Calculated properties

According to r²SCAN, an O atom (bonded to 1 In and 2 Ga; 3.04 Å from the defect) at an O vacancy (charge 0; the missing O was bonded to 3 In and 1 Zn; nearest metals In at 1.4 Å, In at 2.0 Å, In at 2.7 Å, Zn at 2.7 Å and Ga at 3.1 Å) in a-InGaZnO4 cooled at a rate of 3 × 10¹² K/s (remark: such values missed their lab check; a learned potential made the glass; it may ionize in a larger cell) has a ¹⁷O C_Q of 5.73 MHz and an asymmetry parameter of the nuclear quadrupole interaction of 0.75.